DFT results

## loss of one H atom from adsorbed CH2C to the Hf/N-terminated HfN(100) surface, leaving CHC* and H*
harmonic transition-state theory on r2SCAN+rVV10//rev-vdW-DF2 results
remark: the same calculation in rev-vdW-DF2 missed its lab check on barriers; the program warned about an electronic state
log10 of the forward rate coefficient in s⁻¹ at 200 °C: 10.5
log10 of the forward rate coefficient in s⁻¹ at 300 °C: 11.0
log10 of the forward rate coefficient in s⁻¹ at 400 °C: 11.3
log₁₀(k_−1/s⁻¹), reverse step, per site with θ = 1 for each reacting adsorbate, T = 300 °C: 6.0

## Al/Ir-terminated IrAl(110) with adsorbed CH2CCH2
detailed balance with unit sticking on rev-vdW-DF2 results
remark: this method missed its lab check on binding energies
log₁₀ of the desorption rate coefficient in s⁻¹ at 200 °C: -0.6
log₁₀ of the desorption rate coefficient in s⁻¹ at 300 °C: 2.6
log₁₀ of the desorption rate coefficient in s⁻¹ at 400 °C: 4.8

## amorphous In-Zn oxide (In:Zn = 1:3), Zn atom (bonded to 4 O; to 3 O without the defect; 2.63 Å from the defect) at interstitial H (charge -1; as a hydroxyl; nearest metals Zn at 2.4 Å, Zn at 2.5 Å, Zn at 2.6 Å, Zn at 2.6 Å and Zn at 2.7 Å)
HSE06 on r2SCAN geometries results
remark: such values missed their lab check; a learned potential made the glass; it may ionize in a larger cell; metals trap two of the electrons, and in HSE06 such forms are almost never as stable as charge +1
⁶⁷Zn NMR quadrupolar coupling parameter C_Q: 26.5 MHz

## Mg at the Σ3 (112)[1-10] symmetric tilt grain boundary in fcc Cu, substituting for Cu, 1.6 solute atoms per nm²
LAK + Landauer transport results
remark: the same calculation in r2SCAN missed its lab check on pure metals' clean boundaries; may not be converged
excess specific resistance relative to the clean boundary: 0.030 fΩ m²
specific resistance (resistance × area): 0.139 fΩ m²
average electron reflection coefficient: 13.5 %
Landauer conductance per unit cross-sectional area: 0.9718 ×10¹⁵ S/m²